First-principles data

low-density a-InGaZnO4 (ρ = 5.53 g/cm³), H atom (of a hydroxyl; nearest O at 0.982 and 1.77 Å; its O has In at 2.20 Å (which has 4 O), In at 2.38 Å (6 O), In at 2.50 Å (5 O)) at interstitial H (charge -1; as a hydroxyl; nearest metals Ga at 2.4 Å, In at 2.6 Å, In at 2.8 Å, Ga at 2.8 Å and In at 2.8 Å) | HSE06 on r2SCAN geometries (remark: such values missed their lab check, which had only other elements; a learned potential made the glass; the structure isn't a minimum in HSE06; metals trap two of the electrons, and in HSE06 such forms are almost never as stable as charge +1; includes a lasting rearrangement of the glass) | quadrupole coupling C_Q of ²H 0.240 MHz | field-gradient asymmetry η 0.07